Q: What does PBEsol give for Al8Cu2RuCo (I4/mmm, No. 139) (remark: doubtful: the cell and its end members may not have kept one structure)?
A: The excess enthalpy over a mechanical mixture of P4/mmm RuCuAl4 and P4/mmm CoCuAl4 is 7.348 meV/atom.